First-principles data

At the HSE06-D3(BJ)//r2SCAN+rVV10 with a ωB97M-V cluster correction level, the reaction SiH2Cl2(g) → SiH2Cl* + Cl* (dissociative adsorption; SiH2Cl goes to the P atom and Cl to the Ge atom) at the two atoms of one dimer (bare Ge and bare P) on Ge(001)-(2×1) with all other surface sites capped by H (periodic surface cell, 2.56 nm²) (remark: r2SCAN+rVV10 missed its lab check on barriers) shows an activation barrier (from the adsorbed state) of 0.53 eV, a transition-state energy (relative to the separated reactants) of 0.01 eV, a reverse barrier of 0.33 eV and an overall barrier (largest rise from any state to a later one) of 0.53 eV.

At the HISS level, a single Cl-for-O substitution in an amorphous InGaZnO4 model obtained by cooling at 270 K ps⁻¹ (at an O site with original Ga–O bonds of 1.90 and 2.04 Å and In–O bonds of 2.12 and 2.30 Å) (remark: a learned potential made the glass; not checked against measurements; one site in one model; includes a lasting rearrangement of the glass) shows a Fermi level, counted upwards from the conduction band minimum, at which the ion takes two electrons and parts into a neutral O vacancy and a distant ion (charge +1) of 0.10 eV.

At the HSE06 level, Li on Ga's site next to a vacancy of O in beta-Ga2O3 in C2/m (charge +2, spin 1, on the Ga site with 4 O at a mean 1.84 Å and the O site with 3 Ga at a mean 1.91 Å, about Cs symmetry, nucleus: Ga with 6 O at 1.92 to 2.06 Å, 2.02 Å from the atom with the most spin, mean of 2 alike) shows a net spin on the atom (in its Voronoi cell) of -0.006 electrons, a net s spin on the atom (in its PAW sphere) of -0.003 electrons and a net p spin on the atom (in its PAW sphere) of -0.006 electrons.

According to rev-vdW-DF2, a 6-atom Au cluster on bare InP(110) (lowest form found, unreacted with the surface) (remark: the same calculation in r2SCAN+rVV10 missed its lab check; may include a change of the surface itself; rests on an intact structure that is metastable against reacting with the surface; the flat form isn't level) has an energy to detach one atom as an isolated adatom of 0.68 eV.

According to transition-state theory with Eckart tunneling on ωB97M-V//ωB97X-D3(BJ), the gas-phase proton-transfer reaction SiHCl3 + PH3 → PH2SiHCl2 + HCl (remark: this method missed its lab check on rates) has a log10 of the rate constant in cm³ molecule⁻¹ s⁻¹ (100 °C, high-pressure limit) of -37.2, a log10 of the rate constant in cm³ molecule⁻¹ s⁻¹ (200 °C, high-pressure limit) of -32.1, a log10 of the rate constant in cm³ molecule⁻¹ s⁻¹ (300 °C, high-pressure limit) of -28.8 and a log10 of the rate constant in cm³ molecule⁻¹ s⁻¹ (400 °C, high-pressure limit) of -26.3.

At the HSE06 level, O vacancy with added Cl near the amorphous HfO2/amorphous Al2O3 interface (distance from interface 1 into the amorphous Al2O3: 0.1 Å) (remark: one site in one model; shallow levels aren't counted; the passivant doesn't stay bonded at the defect; includes a wider rearrangement of the stack; its depth differs with its charge) shows a stable charge with the Fermi level at the VBM of amorphous HfO2 of 3 e and a stable charge with the Fermi level at the CBM of amorphous HfO2 of 1 e.

According to harmonic transition-state theory on rev-vdW-DF2, the reaction Ru(C2H5)Cp(CO)2* → Ru(CH3CH)Cp(CO)2* + H* on Ru(10-15) precovered with 8.9 O per nm² (cell cross-section 1.69 nm^2) (remark: this method missed its lab check on clean surfaces' barriers; the layer rearranges into a higher form than its reference, and a lower one may exist; the layer has a lower arrangement that the search missed; the search may have missed a lower arrangement of the layer; may be too fast, as any rise to the separated fragments isn't counted) has a log10 of the forward rate constant in s⁻¹ (200 °C) of 3.9, a log10 of the forward rate constant in s⁻¹ (300 °C) of 5.5 and a log10 of the forward rate constant in s⁻¹ (400 °C) of 6.5.

According to HSE06-D3(BJ)//r2SCAN+rVV10, the etch step CHF3(g) → CF2 (near the surface, with no covalent bond to it) + F (on 1 Al) + H (on 1 O) (CHF3 breaking its C-F bond) on bare surface of noncrystalline Al2O3 (supercell cross-section 1.11 nm²) (remark: not checked against measurements; one patch of a glass that a learned potential made) has an adsorption energy before reaction (negative if bound) of -0.52 eV and a reaction energy (from the separated reactants to the product) of -0.17 eV.

At the r2SCAN on r2SCAN+rVV10 geometries level, a freestanding (111)-oriented cubic fluorite CeO2 (Fm-3m) film 5 cation layers thick (O → 2 Cl substitution, 1 per 51 Å² on each side) (remark: not checked against measurements) shows a surface energy (mean of both faces, relative to the crystal and free HCl and H2O at 0 K) of 0.32 J/m², an energy relative to the bulk cubic (fluorite, Fm-3m) phase and free HCl and H2O at 0 K of 103.0 meV per cation, an energy change from the bare film (per O replaced by 2 Cl, taking up HCl and giving off H2O, negative if favorable) of -1.653 eV and a magnitude of the difference between its faces' vacuum levels of 0.00 eV.

At the HSE06 level, Zn on Zr's site in monoclinic ZrO2 in P21/c (charge -1, spin 1/2, about C1 symmetry, nucleus: O with 1 Zn at 2.00 Å and 2 Zr at 2.02 to 2.08 Å, 2.72 Å from the atom with the most spin) (remark: this charge is never the stable one) shows an isotropic ¹⁷O hyperfine coupling a of -9.60 MHz, an axial ¹⁷O hyperfine coupling b (A∥ = a + 2b) of -5.97 MHz, a quadrupole coupling eQVzz/h of ¹⁷O of -1.84 MHz, a field-gradient asymmetry η of 0.72, a net spin on the atom (in its Voronoi cell) of 0.033 electrons and a net s spin on the atom (in its PAW sphere) of 0.001 electrons.

According to RPBE on rescaled r2SCAN geometries, a freestanding 0.86-nm-thick (010)-oriented thin film of orthorhombic palladium monosilicide in Pnma (5-layer slab at 300 K, current in the [001] direction) (remark: not checked against measurements) has a ballistic conductance per width (Fermi level shifted by -0.2 eV) of 3.71 G₀/nm, a ballistic conductance per width (Fermi level shifted by -0.1 eV) of 3.90 G₀/nm, a ballistic conductance per width (Fermi level shifted by +0.1 eV) of 4.15 G₀/nm and a ballistic conductance per width (Fermi level shifted by +0.2 eV) of 3.63 G₀/nm.

According to ωB97X-D3(BJ), the gas-phase abstraction by O from Rh(N,N'-dimethylacetamidinate)(CO)2, giving Rh(CH3NC(CH3)NCH2)(CO)2 + OH (Me-amd: N,N'-dimethylacetamidinate) has a C-H distance (reacting bond in the first reactant) of 1.10 Å, a C-H Mayer bond order (reacting bond in the first reactant) of 0.96, a Hirshfeld charge on the Rh in the first reactant of 0.22 e and a Hirshfeld charge on the C at the reaction site in the first reactant of -0.07 e.

At the HSE06 level, wurtzite AlN co-doped with 25% Mg and 25% Hf on the cation sublattice, with the dopants filling adjacent basal planes one after another (unstrained single-domain Al24Mg12Hf12N48 supercell) (remark: not checked against measurements) shows an elastic constant C11 of 277 GPa, an elastic constant C12 of 111 GPa, an elastic constant C13 of 118 GPa, an elastic constant C33 of 238 GPa and an elastic constant C44 of 69 GPa.

At the r2SCAN level, cleavage fracture on (210) planes in cubic lithium fluoride in Fm-3m (separated between two adjacent mixed Li–F layers, originally 0.89 Å apart) shows a density of broken bonds of 33.7 per nm² and a longitudinal elastic stiffness along the plane's normal of 161 GPa.

At the HSE06 ΔSCF on r2SCAN geometries level, a vanadium atom occupying a Si lattice site complexed with a Sc atom occupying a Si lattice site in 4H-silicon carbide in P63mc (4H polytype, charge 0, on the Si site with 4 C at 1.88 to 1.89 Å and the Si site with 4 C at 1.89 to 1.90 Å, atom: V with 4 C at 1.83 to 1.96 Å, part of the defect) (remark: such values missed their lab check, which had only other elements) shows a core-level V 2p binding-energy shift (relative to vanadium (V, which isn't a vacancy) on Si's site at charge +1) of -0.71 eV.

At the ωB97M-V//ωB97X-D3(BJ) level, the gas-phase reaction Al(CH3CH(CH3)O)(CH3)2 + Br → Al(CH3CH(CH2)O)(CH3)2 + HBr, an abstraction shows a reaction enthalpy at 298 K of 70.6 kJ/mol, a Gibbs energy of reaction at 100 °C and 1 bar of 61.5 kJ/mol, a Gibbs energy of reaction at 200 °C and 1 bar of 58.5 kJ/mol, a Gibbs energy of reaction at 300 °C and 1 bar of 55.4 kJ/mol and a Gibbs energy of reaction at 400 °C and 1 bar of 52.1 kJ/mol.

According to r2SCAN, diffusion of Ag along the Cu(111)–Ru(0001) coincidence boundary (coincidence lattice with 13:12 surface cells, θ = 16.1°, ε(Ru) = -2.7%, -2.7%) (remark: this method missed its lab check; an idealized interface) has an activation energy including any defect formation (along [-101]) of 1.55 eV, an activation energy including any defect formation (along [1-21]) of 1.55 eV, an activation energy in the easiest direction minus the bulk's of -0.25 eV and an activation energy in the easiest direction minus the bulk's, plus the segregation energy of -0.28 eV.

According to RPBE ΔSCF on r2SCAN+rVV10 geometries, a C atom (in C12H35HfN4; bonded to 3 H and C; one of 4 alike) of reacted Hf(NEtMe)4 (turned into C12H35HfN4 (with H3 from the slab, on O)) on O/TiN(111) (1 ML in bulk-continuation N sites, 1/3 of the O present as OH) (surface concentration Γ = 0.62 nm⁻²) (remark: its lab check passed, but had no case like this; an idealized termination; other products may be lower; the hole is probably overscreened in this small cell) has a core-level C 1s binding energy (from the Fermi level, calibrated to one measured line) of 286.32 eV.

At the optB86b-vdW level, an antiparallel bilayer of H-WTe2 on PtS2 in AbC BaB stacking (sites lettered from the bottom, anions in capitals, strained to a common lattice) (remark: not checked against measurements) shows a valence band maximum relative to the vacuum above of -4.870 eV and a conduction band minimum relative to the vacuum above of -4.444 eV.

According to TASK, orthorhombic Sc-Pt-Ga compound ScPtGa in Pnma (remark: not checked against measurements) has a Fermi surface area summed over both spins of 22.0 Å⁻², a mean Fermi velocity of 6.55 ×10⁵ m/s and a density of states at the Fermi level of 0.395 states/(eV atom).

At the PBE0-D3(BJ)/SMD//B3LYP-D4 level, H3PO4-assisted hydrolysis of the Si–N bond in the silicon oxynitride cluster model Si(OSiH3)(NH2)2-NHSiH3 in aqueous solution (microsolvated by 3 extra waters, 1 mol/L etchant, associative route) (remark: this method missed its lab check; probably overstates the barrier, as another protonated group would leave first; another of the molecules may react from a side branch more easily; ωB97M-V's Si-N barriers are far below those from measured etch rates) shows a Gibbs energy barrier at 25 °C (largest rise from the reactants or any minimum reached first) of 60.4 kJ/mol and a log10 of the Eyring rate per bond in s⁻¹ (25 °C, 1 mol/L of etchant) of 2.2.

According to a collision-limit estimate on CCSD(T)//PBE0-D3(BJ), the gas-phase reaction PtF4 → PtF3 + F (remark: not checked against measurements; spin-orbit coupling is treated only roughly; the program warned about an electronic state) has a log10 of an upper bound on the high-pressure rate constant in s⁻¹ (200 °C) of -12.0, a log10 of an upper bound on the high-pressure rate constant in s⁻¹ (300 °C) of -6.8 and a log10 of an upper bound on the high-pressure rate constant in s⁻¹ (400 °C) of -3.2.

According to LAK on r2SCAN+rVV10 geometries, 2H-WSe2 (P63/mmc) with Br on 6.25% of the Se sites (2.0×10²¹ cm⁻³) (bulk layered crystal, periodic array of neutral dopants, at the undoped r2SCAN+rVV10 lattice, no spin-orbit coupling) (remark: the same calculation in HSE06 missed its lab check) has a theoretical change in the band gap on doping (between the host-like band edges) of -0.131 eV.

At the optB88-vdW on rev-vdW-DF2 geometries level, an ordered monolayer of the phosphonic acid C7H9O3P (R-PO(OH)2 → RPO3H* + H*, R = benzyl, H* on a surface anion) on adsorbate-free AlN(10-10) (4.32 molecules/nm², 2 per cell) (remark: not checked against measurements; protons moved, so the layer isn't quite the equation's product; the molecules pull a cation off the surface, and may etch it) shows a reaction energy per molecule (from the uncoated surface and the gas, negative if favourable) of -6.31 eV.

According to r2SCAN+rVV10, a 2-atom antimony nucleus on the surface of monolayer MoSe2 (unreacted with the surface) (remark: this method missed its lab check) has an energy of the heaped or upright form less the flat-lying form of 0.08 eV.

At the r2SCAN-D4//rev-vdW-DF2 level, solid MnSn(C12H26N2)(C5H5)(CO)2 (C12H26N2 has SMILES CC([N-]C(C)(C)C)C(C)[N-]C(C)(C)C) (molecular solid, space group P21/c, 4 f.u. per primitive cell, ordered approximation to the disordered crystal) (remark: the same calculation in rev-vdW-DF2 missed its lab check on differences between like compounds) shows a static sublimation energy (no vibrations) of 128.7 kJ/mol, a sublimation enthalpy at 298 K (estimated as the static energy minus 2RT) of 123.8 kJ/mol and a D4 dispersion part of the static sublimation energy of 87.1 kJ/mol.

At the r2SCAN level, a Zn atom (bonded to 4 O; 3.63 Å from the defect) at interstitial H (charge -1; as H on metal; nearest metals Ga at 1.6 Å, Ga at 2.4 Å, Zn at 3.0 Å, Zn at 3.2 Å and Zn at 3.3 Å) in amorphous GaZnO_x (Ga/Zn = 1/2) (remark: not checked against measurements; a learned potential made the glass; usually not the lowest form at this charge; includes a lasting rearrangement of the glass; without the cell's charged background, about 0.2 eV higher per unit of positive charge; with the core hole its sign may differ) shows an initial-state Zn 1s binding-energy shift (relative to its element's mean in the defect-free film) of -0.02 eV and an initial-state Zn 1s binding-energy shift (relative to the same atom without the defect) of 0.05 eV.

At the BEEF-vdW on rev-vdW-DF2 geometries level, an ordered monolayer of the alkyne C14H26 (R-C≡CH → RCC* + ½ H2, R = dodecyl) on bare Ag(111) (4.63 molecules per nm², 1 per cell) (remark: not checked against measurements) shows a reaction energy per molecule (from the uncoated surface and the gas, negative if favourable) of -0.41 eV and a work function of the uncoated surface of 4.65 eV.

According to rev-vdW-DF2, the reaction Al(CH3)* + H* → Al* + CH4* on Al/Cu-terminated η2-CuAl(001) (axes b < c < a) has a Al-C distance in the transition state (breaking bond) of 2.23 Å, a C-H distance in the transition state (forming bond) of 1.50 Å, a magnitude of the transition state's imaginary frequency (rigid slab) of 1335 cm-1, a net Bader charge on the adsorbate in the transition state of -0.29 e and a zero-point correction to the forward barrier of -0.02 eV.

According to rev-vdW-DF2, the band of the antisymmetric C-H stretch of CH3 bonded to In (4 modes per cell) at the reacting site after the step Hf-O-H* + InMe3 → Hf-O-InMe2* + CH4 (earlier: HfCl4 binds at O-H and loses Cl as HCl, then H2O replaces the grafted group's Cl with OH, releasing HCl (three times)) on α-cristobalite SiO2(101) with 4.9 single silanols per nm² (1.6 nm² cell) (remark: such values missed their lab check in r2SCAN+rVV10; the product may have lower forms) has a harmonic wavenumber (intensity-weighted mean) of 3052 cm-1.

At the HSE06 on r2SCAN geometries level, a Zn atom (bonded to 4 O at 1.89 to 2.09 Å) in amorphous InZnO_x (In/Zn = 5/1) (non-defective cell, melt-quench realization 6) (remark: such values missed their lab check; a learned potential made the glass) shows a quadrupole coupling C_Q of ⁶⁷Zn of -19.2 MHz.

According to r2SCAN ΔSCF, a Ti atom occupying a Hf lattice site complexed with a F atom occupying an O lattice site in HZO in Pc (polar orthorhombic phase, Hf and Zr in alternate (001) planes, charge +1, on the O site with 2 Hf at 2.04 to 2.13 Å and 1 Zr at 2.17 Å, atom: Hf with 6 O at 2.09 to 2.21 Å and 1 F at 2.11 Å, 2.1 Å from the defect) (remark: such values missed their lab check, which had only other elements; the frozen core may make Hf's shifts 10 to 20% too large) has a core-level Hf 4f binding-energy shift (relative to the perfect crystal) of 0.39 eV, an initial-state part of the Hf 4f shift (relative to the perfect crystal) of 0.35 eV and a final-state (screening) part of the Hf 4f shift (relative to the perfect crystal) of 0.04 eV.